DFT results

formula; symmetry; system; functional; remark; result
glassy InGaZnO4; -; Ga atom (bonded to 4 O at 1.81 to 1.86 Å), defect-free, quenched sample 7; r2SCAN; "such values missed their lab check; a learned potential made the glass"; "quadrupole coupling C_Q of ⁷¹Ga -12.6 MHz; field-gradient asymmetry η 0.84"
hydroxylated monoclinic HfO2(-111) surface (2.3 terminal OH/nm², 2.3 bridging OH/nm²); -; "surface O atom (bonded to Hf, and to Hf of the adsorbate; 0.1 Å above the adsorbate-free surface's top heavy atom) beside the adsorbed product of the step O-H* + O-Hf(MeCp)2(OMe)* → (O)2Hf(MeCp)2* + MeOH (earlier: Hf(MeCp)2Me(OMe) binds at O-H and loses Me as CH4), coverage 0.76 per nm²"; r2SCAN+rVV10; the product may have lower forms; "bond length O-Hf 2.01 Å; bond length O-Hf (to the adsorbate) 1.93 Å"
CNH* → NH* + C* on Ru(0001); -; -; optB88-vdW//rev-vdW-DF2; not checked against measurements; reaction energy (each species adsorbed separately) -0.94 eV
a shorted capacitor of tetragonal (P4mm) BaTiO3 (001) between Pt(001) electrodes; -; 17 cation planes thick, ending in BaO, at -1% biaxial strain, fcc Pt strained to fit the film, abrupt single-domain model; LDA on r2SCAN+rVV10 geometries; "the same calculation in r2SCAN+rVV10 missed its lab check; includes any change in the interface's bonding"; change in the electron barrier on polarization switching (pointing away from the electrode minus toward it) -0.38 eV
amorphous Si3N4 surface with 4.3 NH2 nm⁻² and 4.3 NH nm⁻²; -; "reaction RuO4 → RuO4* (in which the surface's Si-N bond parts) at a full inhibitor layer of butylamine (bound by BuNH2 → C4H11N*; 1.7 per nm²), 1.16 nm² cell"; r2SCAN+rVV10; "not checked against measurements; from a constrained structure, not a true saddle; its edge-sharing tetrahedra may be unusually reactive; one patch of a glass that a learned potential made; the adsorbed precursor is ionized, so this holds only at about one per cell; the slab has a lower form"; activation barrier (from the adsorbed state) 4.29 eV
decomposition of adsorbed Ir(CH2CCH2)(CO)3 to adsorbed Ir(CO)3 and adsorbed CH2CCH2 on the Ir(111) surface; -; -; harmonic transition-state theory on optB88-vdW//rev-vdW-DF2; "the same calculation in rev-vdW-DF2 missed its lab check on barriers; a lower path, on which other bonds change too, may exist"; "log10 of the forward rate constant in s⁻¹ (200 °C) 4.0; log10 of the forward rate constant in s⁻¹ (300 °C) 5.6; log10 of the forward rate constant in s⁻¹ (400 °C) 6.8; log10 of the backward rate constant in s⁻¹ (300 °C, per site at unit coverages) 3.2"
Al3Ti; I4/mmm; interstitial Ti, Ti-Al dumbbell on Al's site, oriented about ⟨001⟩, D022 structure; PBEsol + dilute-defect thermodynamics with r2SCAN vibrations; not checked against measurements; "log10 of the equilibrium concentration per lattice site at 400 °C (stoichiometric crystal) -32.0; log10 of the equilibrium concentration per lattice site at 400 °C (0.2 at.% excess Al) -36.9; log10 of the equilibrium concentration per lattice site at 400 °C (0.2 at.% excess Ti) -27.1"
low-cristobalite SiO2 (101) facet terminated by single silanols at 4.9/nm²; -; "C atom (in C6H15O3Si; bonded to 3 H and C; one of 3 alike) of the adsorbed product of the step O-H* + Si(OEt)4 → O-Si(OEt)3* + EtOH, coverage 0.61 per nm²"; r2SCAN+rVV10; the product may have lower forms; "bond length C-H 1.09 Å; bond length C-C 1.51 Å; height above the adsorbate-free surface's top heavy atom 1.4 Å"
Ta3N5; Cmcm; point defect Ni_Ta, on the 8f site with 6 N neighbours at a mean 2.09 Å; HSE06; this method missed its lab check on levels; "zero phonon line (electron capture at charge -2) 1.24 eV; relaxation energy (electron capture at charge -2) 0.84 eV; mean phonon energy (electron capture at charge -2) 68 meV; lower bound on the Huang Rhys factor (electron capture at charge -2) 12.2; classical barrier to nonradiative capture (electron capture at charge -2) 0.05 eV"
Cu; Fm-3m; solute Mn on the (100) surface, unreconstructed, with the step along [011], on the vicinal (9 -1 1) surface with terraces 11.4 Å wide, one Mn per 7.6 Å of step, with Mn in place of a top-layer Cu atom at the step's foot; PBEsol; converged only to about 0.04 eV; change in the work function from the clean surface's 0.03 eV
surface reaction MoBr* + H* → Mo* + HBr* on the Si-terminated Mo3Si(110) surface; -; -; optB88-vdW//rev-vdW-DF2; "the same calculation in rev-vdW-DF2 missed its lab check; only an estimate, as no saddle converged"; activation barrier from the separately adsorbed reactants 1.87 eV
bixbyite In2O3; -; point defect Cu_In, on the In site with 6 O neighbours at a mean 2.18 Å, net spin 2 μB at charge 0 and 1 μB at charge -1, in a metastable form at charge -1; HSE06; "the host also self-traps holes; such barriers missed their lab check, and real ones can be far lower"; Marcus capture barrier (hole capture at charge -1) 0.17 eV
OSG network (SiCOH) of composition Si30C10O55H30 with a third as many CH3 groups as silicon atoms; -; reaction Si-O + HCl → Si-Cl + H-O of one molecule with one Si-O bond, at one 1.63 Å bond picked as typical, with the attacked Si bonded to 3 O and 1 C, and the leaving O to 2 Si at an angle of 144° to the bond; r2SCAN+rVV10; "not checked against measurements; the glass is a bond-switching model"; energy of the molecule beside the bond before it reacts (relative to the free gas and the empty glass) 0.29 eV
ZrPtAl; P-62c; r2SCAN structure; HSE06; -; "product ρλ of resistivity and mean free path (constant mean free path, along a) 49.0 ×10⁻¹⁶ Ω m²; product ρλ of resistivity and mean free path (constant mean free path, along c) 14.9 ×10⁻¹⁶ Ω m²; product ρλ of resistivity and mean free path (constant mean free path, from the conductivity's mean over directions) 27.7 ×10⁻¹⁶ Ω m²"
gallium zinc oxide (amorphous, 5 Ga per 1 Zn); -; "O atom (bonded to 2 Ga and 1 Zn; to 1 Ga and 2 Zn without the defect; 3.75 Å from the defect) at interstitial H (charge +1; as a hydroxyl; nearest metals Ga at 2.4 Å, Ga at 2.6 Å, Ga at 2.6 Å, Ga at 2.8 Å and Ga at 3.4 Å)"; r2SCAN; "such values missed their lab check; a learned potential made the glass; includes a lasting rearrangement of the glass"; "quadrupole coupling C_Q of ¹⁷O 3.49 MHz; field-gradient asymmetry η 0.19"
Ca-doped antipolar orthorhombic Pbca Hf0.5Zr0.5O2 with 3.12% Ca on the cation sites and 1.56% charge-compensating O vacancies on the O sites; -; clamped to the polar phase's (001) plane at +2% biaxial strain, in its own lowest orientation, one quasi-random Zr16Hf15CaO63 cell; PBEsol; not checked against measurements; energy relative to the polar Pca21 film -23.7 meV per formula unit
polycrystalline fluorite CoSi2 interconnect line with no liner; -; trench twice as deep as wide, 295 K, diffuse walls, grains as long as the conductor is wide; r2SCAN + a Boltzmann-Landauer line model; "not checked against measurements; some of the line model's inputs missed their lab checks; the comparison may favor copper; the grain boundaries' resistance may not be converged; a grain boundary is taken without spin, though a magnetic state lies lower; the grain boundaries' resistance may depend on the cell"; "ratio of its resistance to that of a Cu line with a 2 nm liner (10 nm wide trench) 1.80; ratio of its resistance to that of a Cu line with a 2 nm liner (20 nm wide trench) 3.19; ratio of its resistance to that of a Cu line with a 2 nm liner (50 nm wide trench) 4.34"
amorphous Ga-Zn oxide (Ga:Zn = 1:5); -; "O atom (neighbours Zn at 1.91 Å (which has 4 O), Zn at 1.92 Å (5 O), Zn at 1.96 Å (4 O), Zn at 2.22 Å (5 O); 2.51 Å from the defect) at interstitial H (charge 0; as H on metal; nearest metals Zn at 1.8 Å, Zn at 1.8 Å, Zn at 2.7 Å, Zn at 2.9 Å and Zn at 2.9 Å)"; LAK on r2SCAN geometries; "a learned potential made the glass; this form is never the stable one in HSE06"; "net s spin on the atom (in its PAW sphere) 0.002 electrons; net p spin on the atom (in its PAW sphere) 0.082 electrons"
few-layer MoSe2 (N = 4) with AbA BaB AbA BaB stacking order; -; sites lettered from the bottom, anions in capitals; r2SCAN+rVV10; not checked against measurements; "valence band maximum relative to the vacuum above (at Γ) -5.255 eV; share of the valence band maximum on layer 1 from the bottom 10 %; share of the valence band maximum on layer 2 from the bottom 40 %; share of the valence band maximum on layer 3 from the bottom 40 %; share of the valence band maximum on layer 4 from the bottom 10 %; conduction band minimum relative to the vacuum above (at 0.56 of the way from Γ to K) -4.140 eV"
tetragonal rutile SnO2; -; point defect Sr_Sn; HSE06; -; "zero phonon line (electron capture at charge -1) 1.73 eV; relaxation energy (electron capture at charge -1) 1.32 eV; mean phonon energy (electron capture at charge -1) 48 meV; lower bound on the Huang Rhys factor (electron capture at charge -1) 27.3; classical barrier to nonradiative capture (electron capture at charge -1) 0.03 eV"
vacancy-compensated layered hexagonal Al0.75Sc0.25N (buckling fixed at zero, 6.25 cation% Be, 2.08% of N sites vacant); -; stress-free, one quasi-random Al33Sc12Be3N47 cell; r2SCAN+rVV10; -; "mean Bader charge of Al 2.51 e; mean Bader charge of Sc 1.87 e; mean Bader charge of Be 1.73 e; mean Bader charge of N -2.35 e"
NiSi2; Fm-3m; free-standing 2.87 nm thick (100) film, 21 atomic layers, both faces Si-terminated; r2SCAN; this method missed its lab check on elements' work functions; work function 4.85 eV
isolated Ag adatom on H-passivated Si(111) with one H per top-layer Si atom; -; -; r2SCAN+rVV10; -; "distance to the nearest H atom (at the easiest hop's saddle) 2.16 Å; height above the clean surface's outermost atom (at the easiest hop's saddle) 0.54 Å; Bader charge (at the easiest hop's saddle) 0.07 e; magnitude of its Hirshfeld spin moment (at the easiest hop's saddle) 0.54 μB"
dissociation of adsorbed AlBrI3 into adsorbed AlI3 and Br on the Al/Sc-terminated Al3Sc(111) surface; -; -; RPBE//rev-vdW-DF2; this method puts whole depositions too far uphill; reaction energy (each species adsorbed separately) -0.68 eV